Calculated properties

* Hf<sub>2</sub>NiW [#123]: SevenNet-l3i5 (machine-learned potential) shear modulus (Hill average) 35.43 GPa, Young's modulus (Hill average) 99.20 GPa, elastic constant C11 221.5 GPa, elastic constant C12 136.5 GPa, elastic constant C13 143.9 GPa, elastic constant C33 197.5 GPa
* In3Ga2Al2Sb7 [R3m]: PBEsol shear modulus (Hill average) 24.29 GPa, Young's modulus (Hill average) 62.25 GPa, elastic constant C11 82.77 GPa, elastic constant C12 32.11 GPa, elastic constant C13 26.58 GPa, elastic constant C33 91.17 GPa
* NbNiCo4 [F-43m]: r2SCAN (remark: doubtful) shear modulus (Hill average) 79.13 GPa, Young's modulus (Hill average) 210.0 GPa, elastic constant C11 293.0 GPa, elastic constant C12 157.2 GPa, elastic constant C44 87.63 GPa, Poisson's ratio (Hill average) 0.327
* BaGa<sub>4</sub>O<sub>8</sub>Sr [#162]: MACE-MPA-0 (machine-learned potential) shear modulus (Hill average) 35.65 GPa, Young's modulus (Hill average) 94.10 GPa, elastic constant C11 141.8 GPa, elastic constant C12 85.46 GPa, elastic constant C13 48.80 GPa, elastic constant C33 138.6 GPa
* HfTe<sub>2</sub> [#164]: PET-OMAD-S (machine-learned potential) shear modulus (Hill average) 20.31 GPa, Young's modulus (Hill average) 48.81 GPa, elastic constant C11 73.09 GPa, elastic constant C12 14.58 GPa, elastic constant C13 12.21 GPa, elastic constant C33 35.60 GPa
* InLiTe<sub>2</sub> [#164]: MACE-MPA-0 (machine-learned potential) shear modulus (Hill average) 11.77 GPa, Young's modulus (Hill average) 31.37 GPa, elastic constant C11 53.55 GPa, elastic constant C12 29.98 GPa, elastic constant C13 18.82 GPa, elastic constant C33 43.46 GPa
* AlYZn<sub>2</sub> [#166]: PET-MAD-S 1.6 (machine-learned potential) shear modulus (Hill average) 49.01 GPa, Young's modulus (Hill average) 120.9 GPa, elastic constant C11 166.3 GPa, elastic constant C12 39.38 GPa, elastic constant C13 40.31 GPa, elastic constant C33 117.1 GPa
* AuMgPdZn [#216]: MACE-MPA-0 (machine-learned potential) shear modulus (Hill average) 20.17 GPa, Young's modulus (Hill average) 56.60 GPa, elastic constant C11 101.6 GPa, elastic constant C12 95.76 GPa, elastic constant C44 54.10 GPa, Poisson's ratio (Hill average) 0.403
* CoHg<sub>2</sub>Ni [#123]: PET-OMat-S (machine-learned potential) (remark: not the ground state) shear modulus (Hill average) 24.51 GPa, Young's modulus (Hill average) 68.72 GPa, elastic constant C11 123.8 GPa, elastic constant C12 116.4 GPa, elastic constant C13 113.3 GPa, elastic constant C33 117.9 GPa
* BaMg2O3 [P-3m1]: PBEsol shear modulus (Hill average) 56.24 GPa, Young's modulus (Hill average) 144.5 GPa, elastic constant C11 171.1 GPa, elastic constant C12 87.68 GPa, elastic constant C13 60.25 GPa
* Al<sub>6</sub>As<sub>2</sub>N<sub>3</sub>P [#157]: PET-OMAD-S (machine-learned potential) shear modulus (Hill average) 36.43 GPa, Young's modulus (Hill average) 98.12 GPa, elastic constant C11 141.1 GPa, elastic constant C12 79.58 GPa, elastic constant C13 79.42 GPa, elastic constant C33 219.1 GPa
* Al<sub>3</sub>BaZn [#107]: PET-OMat-S (machine-learned potential) shear modulus (Hill average) 34.75 GPa, Young's modulus (Hill average) 83.75 GPa, elastic constant C11 85.76 GPa, elastic constant C12 17.17 GPa, elastic constant C13 34.20 GPa, elastic constant C33 85.05 GPa
* Be<sub>3</sub>Hg<sub>3</sub>Se<sub>4</sub>Te<sub>2</sub> [#156]: PET-MAD-S 1.6 (machine-learned potential) shear modulus (Hill average) 21.66 GPa, Young's modulus (Hill average) 56.93 GPa, elastic constant C11 71.60 GPa, elastic constant C12 33.20 GPa, elastic constant C13 36.21 GPa, elastic constant C33 117.8 GPa
* Mo<sub>5</sub>Pt<sub>2</sub>W [#115]: PET-OMat-S (machine-learned potential) shear modulus (Hill average) 76.57 GPa, Young's modulus (Hill average) 208.6 GPa, elastic constant C11 412.4 GPa, elastic constant C12 176.3 GPa, elastic constant C13 169.1 GPa, elastic constant C33 417.5 GPa
* AgCu<sub>5</sub> [#155]: PET-OMAD-S (machine-learned potential) shear modulus (Hill average) 44.68 GPa, Young's modulus (Hill average) 121.9 GPa, elastic constant C11 211.1 GPa, elastic constant C12 139.2 GPa, elastic constant C13 98.60 GPa, elastic constant C33 253.2 GPa
* As<sub>3</sub>BiCd<sub>2</sub>Sn<sub>2</sub> [#5]: SOGGA shear modulus (Hill average) 19.36 GPa, Young's modulus (Hill average) 51.12 GPa, Poisson's ratio (Hill average) 0.320, longitudinal speed of sound in a polycrystal 3.417 km/s, transverse speed of sound in a polycrystal 1.758 km/s, elastic Debye temperature 189.3 K